DFT results

unpassivated (010) face of β-Ga2O3, ordered monolayer of the phosphonic acid C8H19O3P (R-PO(OH)2 → RPO3H* + H*, R = octyl, H* on a surface anion), 4.37 molecules per square nanometre, with 3 in the computational cell by rev-vdW-DF2 (remark: protons moved, so the layer isn't quite the equation's product) -> N_gauche in the tails 0 per cell, average number of bonds formed with the substrate 1.67 per molecule, average adsorbate–substrate bond length d(O–Ga) 1.98 Å
zinc-blende BP [F-43m], Mn on B's site by HSE (remark: this method missed its lab check on levels) -> zero-phonon line (ZPL) for hole capture at q = -1 1.61 eV, lattice reorganization energy λ (h⁺ capture, initial q = -1) 0.11 eV, average phonon energy ⟨ħω⟩ for hole trapping at a defect of charge -1 82 meV, Huang–Rhys factor S (lower bound, hole capture, q = -1) 1.4, classical hole capture barrier from the configuration coordinate diagram (initial charge -1) 5.03 eV, free-to-bound emission peak (radiative hole capture, initial q = -1) 1.50 eV
clean α-Al2O3(0001), Cl atom (bonded to W, and to Al of the surface; one of 2 alike) of intact adsorbed WOCl4, coverage = 0.73/nm2 by r2SCAN+rVV10 (remark: partly dissociated, with a bond stretched by over 18%; at best metastable, as a reacted form is lower; a bond of the surface opens) -> chlorine–tungsten bond length 2.77 Å, r(Cl_ads–Al_surf) 2.21 Å, height h above the top non-H atom of the adsorbate-free slab 2.9 Å
OH adsorbed on bare β-Si3N4(10-10), coverage 0.76 per nm², intact by r2SCAN+rVV10 -> q_ads (Bader, net) -0.82 e, vacuum level shift ΔE_vac due to adsorption -0.45 eV, size of the Hirshfeld-partitioned spin moment on the adsorbed species 0.00 Bohr magnetons